ScHf₃Mn₈ (Cm) by r²SCAN => electrons per atom (filled shells, Sc 3d) 1.9, band centre from the Fermi level (filled shells, Sc 3d) -1.67 eV, electrons per atom (filled shells, Hf 5d) 3.2, band centre from the Fermi level (filled shells, Hf 5d) -1.87 eV, electrons per atom (filled shells, Mn 3d) 5.7, band centre from the Fermi level (filled shells, Mn 3d) -2.77 eV